Calculated properties

Q: What does PET-MAD (a learned potential) give for N hopping along O-Al(for Si⁴⁺)-F(for O) at a Si(110)/SiO2 interface, model A (around 29: Si-O-Si 143° and 157°) at -1.2% strain?
A: The formation energy with respect to the atom in crystalline silicon is 3.54 eV and the reaction energy ΔE for the diffusion step is -1.28 eV.

Q: What does r²SCAN (VASP) give for the O/Be(1 ML)/Ni/Be(0001) system subjected to +3% strain?
A: The adsorption energy E_ads of O at 1/4 monolayer is -4.39 eV, the adsorption energy E_ads of the O added between 1/4 and 1/2 ML is -4.11 eV and the adsorption energy of oxygen on increasing the coverage from 1/2 to 1 ML is -3.02 eV.

Task: estimate the CCSD(T) (PySCF, jul-cc-pV(D+d)Z) result for the formation of H3Si–AlCl–NHSiH3 from AlCl and H3Si–NHSiH3 by insertion.
Answer: binding energy (BE) of the intermediate complex 24.39 kJ/mol, ΔE‡ for insertion 73.93 kJ/mol and net energy change from reactants to products -109.59 kJ/mol

Q: What does r2SCAN give for P for Ge in the film (site 3, with 4 Ti, 2 Ge and 1 Si as neighbours) at a contact of amorphous Ti0.50(Si,Ge)0.50 on Si0.5Ge0.5, sample 4?
A: The V_doped − V_undoped is -1.37 Å3, the energy remaining after the dopant is removed is 0.00097 eV and the magnitude of the irreversible volume change left after dopant removal is 0.49 Å3.

Q: What does r²SCAN (VASP, relaxed) give for the P dopant occupying Si site 3 in plane 1 of an amorphous Co0.50Si0.50 contact to Si (4 Co and 2 Si nearest neighbors, sample 2)?
A: The segregation energy relative to the bulk is -0.617 eV, the electron Schottky barrier shift ΔφBn is -0.083 eV and the V_doped − V_undoped is -0.245 Å3.

Q: What does PET-MAD (a learned potential, unrelaxed) give for Se for Si in plane 1 (site 3, with 4 Ti and 2 Si as neighbours) at a contact of amorphous Ti0.50(Si,Ge)0.50 on Si0.5Ge0.5, sample 6?
A: The segregation energy relative to the bulk is -2.43 eV.

Task: estimate the PET-MAD (a learned potential) result for the Ru (11-21) grain boundary with substitutional S at both the loose and tight sites.
Answer: E_seg per defect -0.902 eV, grain-boundary energy γGB -0.696 J/m² and GB expansion eGB 1.20 Å

Task: estimate the HSE06 (VASP) result for the osmium (0001) surface with adsorbed O atoms.
Answer: adsorption energy E_ads of O at 1/4 monolayer -2.36 eV and work function change at 1/4 ML 0.037 eV

Q: What does r²SCAN (VASP, relaxed) give for the Sb dopant occupying Si site 4 in plane 2 of an amorphous Ti0.50Si0.50 contact to Si (3 Ti and 3 Si nearest neighbors, sample 16)?
A: The segregation energy relative to the bulk is -1.23 eV, the electron Schottky barrier shift ΔφBn is -0.176 eV and the V_doped − V_undoped is 10.4 Å3.

Q: What does kinetic Monte Carlo on BEEF-vdW (VASP, hop ceiling: 10) give for O/Ru(1 ML)/Pt(111) (24 L O2 dosed at 350 K)?
A: The O_ads coverage is 0.71 ML.

Task: estimate the PET-MAD (a learned potential) result for Al hopping along Si³⁺-O-Si⁴⁺ at a Si(111)/SiO2 interface, model A (across 40: Si-O-Si 159°).
Answer: reaction energy ΔE for the diffusion step 0.323 eV and E_mig 1.16 eV

Task: estimate the r²SCAN (VASP) result for O on Pt(111) under -2% strain.
Answer: adsorption energy E_ads of O at 1/4 monolayer -1.11 eV, adsorption energy E_ads of the O added between 1/4 and 1/2 ML -0.33 eV, adsorption energy of oxygen on increasing the coverage from 1/2 to 1 ML 0.863 eV and perpendicular O vibrational frequency at 1/4 ML 501 cm-1

Q: What does kinetic Monte Carlo on r²SCAN (our DFT code, runs: 64) give for atomic oxygen on the Ru(0001) surface following a 13 L O2 exposure at 600 K?
A: The O_ads coverage is 0.31 ML.

Task: estimate the PET-MAD (a learned potential) result for the Mo Σ9(114) GB (model 2) with an interstitial C atom at position 1.
Answer: E_seg per defect -1.55 eV, grain-boundary energy γGB 1.02 J/m² and GB expansion eGB 0.348 Å

Task: estimate the r²SCAN (VASP, unrelaxed) result for the Ga dopant occupying Si site 3 in plane 1 of an amorphous Ti0.50Si0.50 contact to Si (4 Ti and 2 Si nearest neighbors, sample 14).
Answer: segregation energy relative to the bulk -0.734 eV and electron Schottky barrier shift ΔφBn 0.0606 eV

Q: What does r²SCAN (our DFT code, relaxing) give for a Σ3(111) grain boundary in Mo with S at both interstitial site 1 and the tight substitutional site?
A: The E_seg per defect is -1.56 eV, the GB expansion eGB is 1.49 Å and the specific resistance is 2.303 fΩ m².